DFT results

crystal & symmetry & method & result & experiment \\
\hline
skutterudite-type nickel triphosphide & - & r2SCAN meta-GGA & ρ$_{calc}$ 4.25 g/cm³; energy above the lowest-energy combination of other phases -6 meV per atom; cohesive energy (E$_{coh}$) 4.04 eV/atom; DOS at E$_{F}$ 0.48 per eV per atom & density = 4.16 g/cm³ (pycnometry) \\
Mg$_{12}$C$_{15}$H$_{16}$Cl$_{24}$ & P3 & r2SCAN meta-GGA & ρ$_{calc}$ 2.00 g/cm³; energy above the lowest-energy combination of other phases 43 meV per atom; cohesive energy (E$_{coh}$) 4.23 eV/atom & - \\
Y$_{2}$ThGeON$_{4}$ & I4/mcm & r2SCAN meta-GGA & ρ$_{calc}$ 7.96 g/cm³; energy above the lowest-energy combination of other phases 7 meV per atom; cohesive energy (E$_{coh}$) 6.29 eV/atom & - \\
V$_{7}$Te & Fd-3m & r2SCAN meta-GGA & ρ$_{calc}$ 7.16 g/cm³; energy above the lowest-energy combination of other phases 105 meV per atom; cohesive energy (E$_{coh}$) 4.42 eV/atom; DOS at E$_{F}$ 0.85 per eV per atom & - \\
VNiSi & Pnma & r2SCAN meta-GGA & ρ$_{calc}$ 6.25 g/cm³; energy above the lowest-energy combination of other phases -54 meV per atom; cohesive energy (E$_{coh}$) 5.27 eV/atom; DOS at E$_{F}$ 0.22 per eV per atom & - \\
Sc4N3Br & P3m1 & r2SCAN meta-GGA & ρ$_{calc}$ 4.59 g/cm³; cohesive energy (E$_{coh}$) 5.85 eV/atom; DOS at E$_{F}$ 0.28 per eV per atom & - \\
Ba$_{11}$Sb$_{4}$Te$_{5}$ & Cc & r²SCAN+rVV10 & ρ$_{calc}$ 5.20 g/cm³; energy above the lowest-energy combination of other phases 59 meV per atom & - \\
NdAlB4 & Cmmm & r2SCAN meta-GGA & ρ$_{calc}$ 5.45 g/cm³; energy above the lowest-energy combination of other phases 85 meV per atom; DOS at E$_{F}$ 0.13 per eV per atom & - \\